Calculated properties

r2SCAN predicts that Hf1 Si2 Y2 [P4/mbm] has an electrons per atom (filled shells, Y 4d) of 2.2, a band centre from the Fermi level (filled shells, Y 4d) of -2.03 eV, an electrons per atom (filled shells, Hf 5d) of 2.8, a band centre from the Fermi level (filled shells, Hf 5d) of -1.47 eV, an electrons per atom (filled shells, Si 3p) of 3.1 and a band centre from the Fermi level (filled shells, Si 3p) of -2.57 eV.

r2SCAN gives Ag3 Au5 [Pmm2] an electrons per atom (filled shells, Ag 4d) of 9.9, a band centre from the Fermi level (filled shells, Ag 4d) of -4.63 eV, an electrons per atom (filled shells, Au 5d) of 9.8 and a band centre from the Fermi level (filled shells, Au 5d) of -4.28 eV.

r2SCAN gives Mn5 Mo1 V4 [P4/mmm] an electrons per atom (filled shells, V 3d) of 3.9, a band centre from the Fermi level (filled shells, V 3d) of -1.98 eV, an electrons per atom (filled shells, Mo 4d) of 5.4, a band centre from the Fermi level (filled shells, Mo 4d) of -2.53 eV, an electrons per atom (filled shells, Mn 3d) of 5.8 and a band centre from the Fermi level (filled shells, Mn 3d) of -2.47 eV.

r2SCAN gives Fe2 Sn4 Y3 [P-1] an electrons per atom (filled shells, Y 4d) of 2.1, a band centre from the Fermi level (filled shells, Y 4d) of -2.22 eV, an electrons per atom (filled shells, Fe 3d) of 6.7, a band centre from the Fermi level (filled shells, Fe 3d) of -2.65 eV, an electrons per atom (filled shells, Sn 5s) of 1.4 and a band centre from the Fermi level (filled shells, Sn 5s) of -7.80 eV.

r2SCAN predicts that Ag1 F6 Li1 Rb2 [Fm-3m] has an electrons per atom (filled shells, Rb 4p) of 6.0, a band centre from the valence band top (filled shells, Rb 4p) of -7.45 eV, an electrons per atom (filled shells, Ag 4d) of 8.9, a band centre from the valence band top (filled shells, Ag 4d) of -3.66 eV, an electrons per atom (filled shells, F 2p) of 5.7 and a band centre from the valence band top (filled shells, F 2p) of -2.14 eV.

r2SCAN gives Ag1 Ca8 Pt2 [Cm] an electrons per atom (filled shells, Pt 5d) of 9.5, a band centre from the Fermi level (filled shells, Pt 5d) of -3.17 eV, an electrons per atom (filled shells, Ag 4d) of 9.9 and a band centre from the Fermi level (filled shells, Ag 4d) of -4.86 eV.

r2SCAN gives Ge2 Rh4 Zn1 [P4/mmm] an electrons per atom (filled shells, Ge 4p) of 2.8 and a band centre from the Fermi level (filled shells, Ge 4p) of -4.34 eV.

r2SCAN predicts that Al5 Fe1 La1 [P4/mmm] has an electrons per atom (filled shells, La 5d) of 2.9, a band centre from the Fermi level (filled shells, La 5d) of -2.37 eV, an electrons per atom (filled shells, La 4f) of 0.1, a band centre from the Fermi level (filled shells, La 4f) of -1.56 eV, an electrons per atom (filled shells, Fe 3d) of 6.9 and a band centre from the Fermi level (filled shells, Fe 3d) of -2.14 eV.

r²SCAN+U predicts that Cu3 Fe4 O12 Pr1 [Im-3] has an electrons per atom (filled shells, Pr 5d) of 1.2, a band centre from the valence band top (filled shells, Pr 5d) of -3.13 eV, an electrons per atom (filled shells, Cu 3d) of 9.1, a band centre from the valence band top (filled shells, Cu 3d) of -3.90 eV, an electrons per atom (filled shells, Fe 3d) of 5.6 and a band centre from the valence band top (filled shells, Fe 3d) of -5.52 eV.

r2SCAN gives B2 Ge4 Ni9 [I-42m] an electrons per atom (filled shells, B 2p) of 2.7 and a band centre from the Fermi level (filled shells, B 2p) of -5.45 eV.

r²SCAN+rVV10 gives Au1 Cl4 Rb6 [Cmcm] an electrons per atom (filled shells, Rb 4p) of 6.0, a band centre from the Fermi level (filled shells, Rb 4p) of -13.37 eV, an electrons per atom (filled shells, Au 5d) of 9.9, a band centre from the Fermi level (filled shells, Au 5d) of -4.31 eV, an electrons per atom (filled shells, Cl 3p) of 5.8 and a band centre from the Fermi level (filled shells, Cl 3p) of -5.46 eV.

r2SCAN predicts that La2Rh3Sn5 [Ibam] has an electrons per atom (filled shells, Sn 5s) of 1.3, a band centre from the Fermi level (filled shells, Sn 5s) of -7.69 eV, an electrons per atom (filled shells, Sn 5p) of 2.6 and a band centre from the Fermi level (filled shells, Sn 5p) of -2.98 eV.